| compound | system | method | quadrupole coupling eQVzz/h of ⁶⁹Ga [MHz] | net spin on the atom (in its Voronoi cell) [electrons] |
|---|---|---|---|---|
| wurtzite GaN | In–B defect pair (InGa–BGa), charge +1, spin 1/2, about C1 symmetry, nucleus: Ga with 4 N at 1.91 to 1.93 Å, 1.93 Å from the atom with the most spin | DD-PBE0 on HSE06 geometries | 12.0 | -0.004 |